Calculated properties

According to r²SCAN+U, TlCu2O2 (Imma) has a nearest neighbours (Cu–O) of 1.84 Å and a nearest neighbours (Tl–O) of 2.42 Å. At the DFT-r2SCAN level, A15 GaMo3 (Pm-3n) shows a states at the Fermi level per eV per atom of its element (Mo 4d) of 0.51, a states at the Fermi level per eV per atom of its element (Ga 4s) of 0.012 and a states at the Fermi level per eV per atom of its element (Ga 4p) of 0.15. According to DFT-HSE06, CoGdKO3 (Cmcm) has a sizes of the largest moments within atomic spheres (Gd) of 6.87 μB, a sizes of the largest moments within atomic spheres (Co) of 2.41 μB and a sizes of the largest moments within atomic spheres (O) of 0.13 μB. According to DFT-r2SCAN, Ag2AuPt (C2/m) has a mean Bader charge (Pt) of -0.28 e, a mean Bader charge (Ag) of 0.21 e and a mean Bader charge (Au) of -0.13 e. At the DFT-r2SCAN level, Hf4ZnC2As (P-6m2) shows a states at Fermi level with spin-orbit coupling of 0.52 per eV per atom. At the DFT-r2SCAN level, AlGe2La6 (Immm) shows a bulk modulus of 41 GPa. At the DFT-r2SCAN level, CCsO3Tl (C2/m) shows a nearest neighbours (C–O) of 1.27 Å, a nearest neighbours (Tl–O) of 2.54 Å and a nearest neighbours (Cs–O) of 3.01 Å. At the r²SCAN+U level, KVP2O7 (P21/c) shows a bulk over shear modulus of 1.37, a longitudinal sound speed of 6.09 km/s, a transverse sound speed of 3.70 km/s, a mean sound speed of 4.09 km/s, a Debye temperature of 515 K and a minimum lattice thermal conductivity of 1.3 W/(m K). According to DFT-r2SCAN, FeNi4Pt (C2/m) has a magnetic moment of 1.06 μB per atom. According to DFT-r2SCAN, Ga2NiPt5 (Pbam) has a quadrupole coupling size (Ga) of 9.45 MHz and a highest NQR line (Ga) of 4.91 MHz. At the r²SCAN+U shifted to the HSE06 gap level, BiNiO6Sc2 (R3) shows a refractive index at long wavelengths of 2.59, an electronic permittivity of 6.73, a refractive index at 589 nm of 2.69, a birefringence at long wavelengths of 0.241, a birefringence at 589 nm of 0.581 and an onset of direct absorption at 1 per μm of 1.21 eV. According to DFT-r2SCAN, Pt5AgP (P4/mmm) has a resistivity times mean free path along worst axis of 9.41 ×10⁻¹⁶ Ω m².